Calculated properties

formula & space group & case & theory & remark & highest Γ-point phonon frequency [cm-1] \\
\hline
NaDyS$_2$ & R-3m & -1% equibiaxial strain in (11-20) & MACE-MPA-0 (machine-learned potential) & without LO-TO splitting & 265 \\
Na$_2$ThAs$_2$ & P-3m1 & -1.2% equibiaxial strain in (11-20) & PET-OMat-S (machine-learned potential) & without LO-TO splitting & 198 \\